With r2SCAN+U, we obtain for triclinic Zn₂MnTaO₆ in P1, triclinic a formation energy per atom of -2.28 eV/atom.

Calculations on monoclinic YbMgF₄ in C2/c, monoclinic with DFT (r2SCAN) yield an unscreened plasma frequency of 0.85 eV, an RMS Fermi velocity of 1.32 ×10⁵ m/s, an electrical resistivity times electron MFP of 240 ×10⁻¹⁶ Ω m², a smallest principal plasma frequency of 0.84 eV, a max. plasma freq. of 0.86 eV and a resistivity scaling figure of merit ρλ for the best axis of 229 ×10⁻¹⁶ Ω m².

Calculations on tetragonal Sr₂Ag₃Zn₄Al in P4̄m2, tetragonal with DFT (r2SCAN) yield an abs. cross section per particle volume (small sphere in water, 400–700 nm) of 25 μm²/μm³ and an abs. cross section per particle volume (small sphere in water, 700–1350 nm) of 3.6 μm²/μm³.

Calculations on triclinic Ni₃RhPd in P1̄, triclinic with DFT (r2SCAN) yield a formation energy per atom of 0.04 eV/atom.

Calculations on monoclinic Tl₂MnZr₂Se₆ in C2/m, monoclinic with r2SCAN+rVV10 yield a number of electrons in occupied 4p states per Se atom of 4.7 and an occupied Se 4p band centre relative to the VBM of -2.71 eV.

With DFT (r2SCAN), we obtain for orthorhombic Y₂FeIr₂ in Immm, orthorhombic an electric field gradient (EFG) V_zz at yttrium nuclei of -7.34 ×10²¹ V/m², an yttrium electric field gradient (EFG) asymmetry parameter of 0.49, an electric field gradient (EFG) V_zz at iron nuclei of -4.43 ×10²¹ V/m² and an iron electric field gradient (EFG) asymmetry parameter of 0.42.

With r2SCAN+rVV10, we obtain for RaIrCl6 in C2/c an E above hull of 0.0 meV/atom, a cohesive energy of 3.70 eV/atom, a density of 4.74 g cm⁻³ and an energy of formation including the spin-orbit interaction of -1.570 eV/atom.

With r2SCAN+rVV10, we obtain for monoclinic AgVP₂S₆ in P2/c, monoclinic a mean Bader charge on silver atoms of 0.49 e, a mean Bader charge on vanadium atoms of 1.53 e, a mean Bader charge on phosphorus atoms of 1.35 e and a mean Bader charge on sulfur atoms of -0.79 e.

Calculations on orthorhombic ScHf₂Sn in Cmcm, orthorhombic with DFT (r2SCAN) yield a ρλ along the worst axis of 141 ×10⁻¹⁶ Ω m².

With r2SCAN+U, we obtain for tetragonal Gd₂NiO₄ in I4/mmm, tetragonal an electron DOS mass m_de of 0.66 m₀, a conduction-band effective DOS at room temperature of 1.4e+19 cm^-3, a spacing of the two lowest conduction bands in the spin channel of the CBM of 0.61 eV, a valence-band hole effective mass of 0.97 m₀, a valence-band density-of-states effective mass of 3.7 m₀ and an effective density of states at the valence band edge at room temperature of 1.8e+20 cm^-3.

With DFT (r2SCAN), we obtain for tetragonal Cs₂EuP₄O₁₂ in I4̄, tetragonal a magnetic moment at the Eu site of 6.82 μ_B.

With r2SCAN+U, we obtain for monoclinic BaNi₃(P₂O₇)₂ in P2₁/c, monoclinic a largest sphere-integrated spin magnetisation of 1.74 μ_B, a mean spin splitting ⟨ΔE_s⟩ of the filled bands (topmost 1 eV) of 0.016 eV, an average spin splitting within 1 eV above the conduction band minimum of 0.002 eV and an E(best non-AM order) − E(best AM order) of 0.7 meV per magnetic atom.